- NbNi6IrPt3ZnAl8 (space group Imm2): PBEsol energy of formation -0.7 eV per atom
- K3AgMg4(AsO4)2(PO4)2·4H2O (space group P1): HSE06 energy of formation -1.9 eV per atom
- B5C2N5 (space group Cc): r2SCAN+rVV10 energy of formation -1.1 eV per atom
- ZrAlSi (space group Cmcm): r²SCAN energy of formation -0.6 eV per atom
- Ni3SnGe (space group P-6m2): r²SCAN energy of formation -0.2 eV per atom
- Ba4Cu3O6(O2) (space group Cmcm): r²SCAN energy of formation -1.9 eV per atom
- TaGeSi (space group P4/nmm): r²SCAN energy of formation -0.3 eV per atom
- Sr8GeSi7P16 (space group I-4): r²SCAN energy of formation -0.8 eV per atom
- Sr3SnSe2S2 (space group P31): r2SCAN+rVV10 energy of formation -1.9 eV per atom
- Zn15PdSn8O32 (space group C2/m): r2SCANh energy of formation -1.7 eV per atom
- Li4BaSb2 (space group R-3m): r2SCAN+rVV10 energy of formation -0.9 eV per atom